DFT results

- Cu-Al compound CuAl in Pm$\bar{3}$m: GGA-PBE lattice constant a 2.994 Å, density 5.600 g/cm³, mean distance to the nearest neighbour 2.593 Å, mean distance from Cu to its 8 nearest neighbours 2.593 Å; vs measured: CuAl (η, C2/m): density = 5.31 g/cm³
- CoNiI4 in C2/m: rev-vdW-DF2 lattice constant a 13.00 Å, lattice constant b 3.877 Å, lattice constant c 6.695 Å, density 6.251 g/cm³, mean distance to the nearest neighbour 2.660 Å, β of the conventional cell 100.1 °